Calculated properties

AuNi$_{4}$In$_{3}$ (space group P$\bar{6}$m2, No. 187), pressurized to 5 GPa by DFT (PBEsol) => average DOS within approximately ±0.2 eV of the Fermi level 1.078 states/eV per atom, spin polarization ratio near the Fermi energy -57.05 %, maximum spin magnetic moment on a single atom 0.627 μ_B
PtOS (space group Cmmm) by DFT (PBE) => crystallographic density D$_{x}$ 9.104 g/cm³, nearest-neighbor distance averaged over all atoms 2.155 Å, unit cell dimension a 6.492 Å, b 7.847 Å, cell parameter along the c axis 3.482 Å, average distance from the Pt site to its first coordination shell 2.092 Å
Co$_{2}$Ir (space group I4/mmm, No. 139), pressurized to 2.5 GPa by DFT (PBEsol) => unit cell dimension a 2.596 Å, cell parameter along the c axis 10.37 Å, crystallographic density D$_{x}$ 14.74 g/cm³, nearest-neighbor distance averaged over all atoms 2.485 Å, minimum distance from Ir to its nearest neighbors 2.559 Å, distance from iridium to the furthest atom in its first coordination sphere 2.596 Å
YScAl$_{2}$N$_{4}$ (space group R$\bar{3}$m, No. 166) by DFT (PBEsol) => atomic volume 10.5 Å3/atom